First-principles data

tetragonal ordered Mg0.75Zn0.25O (P4/mmm) was studied in r2SCAN (remark: doubtful: it includes the strain energy of another functional's geometry), where its relative energy E_rel (reference: Cmmm structure) equals 0.29 meV/atom.

Within r2SCAN, BiTaSe4 (I41/a) (remark: doubtful: it includes the strain energy of another functional's geometry) is found to have a relative energy E_rel (reference: Cmmm structure) of -2.50 meV/atom.